Computed values

[DFT (PBEsol)] In7P2As3Sb2 in Cm, Fe_In (site 1 of 7), 1 in 21 (remark: doubtful: the moment doesn't fit the electron count, so bands are partly filled on this k-mesh): total spin magnetic moment of the cell = 2.558 μ_B, highest spin moment of any atom = 2.233 μ_B